With r2SCAN, we obtain for NdPt3B [P4mm, no. 99] an unscreened free-electron (Drude) plasma energy of 3.81 eV, a minimum unscreened plasma energy over polarizations of 3.76 eV, a lowest bulk plasmon energy of 14.63 eV, a total solar absorptance of an opaque surface of 41 %, a visible light transmittance of a 10 nm film of 16 % and a width of the energy range where the principal components of Re ε differ in sign of 0.00 eV.